Calculations on Al$_{2}$CaSi$_{6}$O$_{16}$ [P1] with r2SCAN meta-GGA (remark: signs depend on the cell's orientation) yield an EO coefficient r61 of 0.15 pm/V, an EO coefficient r12 of -0.15 pm/V, an EO coefficient r33 of 0.13 pm/V, an EO coefficient r63 of 0.10 pm/V, an EO coefficient r52 of -0.10 pm/V and an EO coefficient r23 of 0.09 pm/V.